intermetallic Ca2Cu4Zn3Al in P-4m2, neutral Al_Cu (site 3 of 3), vs. pure elements, 30 atoms/cell | PBEsol | E_f 0.15 eV
LiBaP in P63/mmc, neutral P vacancy, 24-atom cell, from the pure elements | HSE06 (remark: doubtful: it includes the strain energy of another functional's geometry) | E_f 4.16 eV
Sn2Si4C3Ge3 in P1, neutral V_C (next to 3 Si and 1 Sn), vs. pure elements, 24 atoms/cell | PBEsol | E_f -0.26 eV
ZrVO4 in P2/c, neutral Zr vacancy, 24-atom cell, from the pure elements | SOGGA11 (remark: doubtful: it includes the strain energy of another functional's geometry) | E_f 5.71 eV